Computed values

Calculations on LaV₆Sn₆ (P6/mmm) with PBEsol yield a formation energy of -0.25 eV per atom.

With PET-OMat-S (machine-learned potential), we obtain for the neutral point defect Vac_Se (next to 3 Cd and 1 Mg) in Mg₃Cd₄S₄Se₃ (P1) (28-atom cell, from the pure elements) a formation energy of 2.86 eV.

With r²SCAN, we obtain for Sc₂Pd₁₂BiSb (I4/mmm) a formation energy of -0.59 eV per atom.

Calculations on Ti₄BiN₂S (P6̄m2) with PET-OMAD-S (machine-learned potential) (remark: without LO-TO splitting) yield a highest zone-center phonon frequency of 546 cm⁻¹.

With HSE06+D3(BJ), we obtain for the neutral point defect Ptᵢ in Pt₅PdSe₁₂ (C2/m) (36-atom cell) a density of states within about 0.4 eV of the Fermi level of 0.225 states/eV per atom.

Calculations on the point defect Pb_Mo in MoFe₂Al (Fm3̄m) (1 in 8) with LDA (remark: not the ground state; doubtful: it includes the strain energy of another functional's geometry) yield a substitution energy of 1.80 eV.

Calculations on a (100) slab of Ag₄Zn₅ (about 8 Å thick ({110} on the underlying cubic axes), with Cu for the outermost Ag) with r²SCAN yield a work function of 4.16 eV.

With r²SCAN, we obtain for a sheet of Ta3Mo3S5NSe6 (close pair) (remark: doubtful: the cells may differ in a second way, such as a distortion that only some of them made, so their differences needn't come from the stated change) a density of states within about 0.4 eV of the Fermi level of 0.377 states/eV per atom.

With PBEsol+U, we obtain for a (110) film of LaPt (about 13 Å thick, with Gd for the outermost La) a density of states within about 0.2 eV of the Fermi level of 0.527 states/eV per atom, a spin polarisation near the Fermi level of 1.40 % and a largest spin moment on one atom of 6.946 μB.

With HSE06, we obtain for the point defect Li_Ti (3-fold site) in ε-titanium monoxide (1 in 18) a substitution energy of 1.87 eV.

Calculations on the KHO (010) surface (P2₁/c) (9.8 Å film) with r2SCAN+rVV10 yield a surface energy of 0.49 J/m².

Calculations on chalcopyrite copper aluminum ditelluride with PBEsol+D3(BJ) yield a theoretical widest gap near the Fermi level of 1.100 eV and a theoretical gap between filled and empty levels of 1.100 eV. As measured, it has a band gap of 2.06 eV (chalcopyrite, 300 K).

Calculations on the HfIrGe (101̄0) surface (P6₃mc) (11.0 Å film) with HSE06 (remark: doubtful: it includes the strain energy of another functional's geometry) yield a surface energy of 1.98 J/m².

Calculations on the Co₃Al₂B₂ (100) surface (Cmmm) (7.3 Å film) with r²SCAN yield a net magnetic moment of 0.42 μB per atom.

With r²SCAN, we obtain for the point defect H_O (3-fold site) in zinc tungstate (P2/c) (1 in 16) a net spin moment of the cell of 1 μB and a largest spin moment on one atom of 0.386 μB.

With r²SCAN, we obtain for the point defect F_O (site 4 of 5) in BaSrTa₂O₇ (Immm) (1 in 28) a lattice constant a of 4.023 Å, a lattice constant b of 7.844 Å, a lattice constant c of 20.23 Å, a mean distance from the doped site to its 2 nearest neighbours of 2.120 Å and a change in volume per atom of 0.483 %.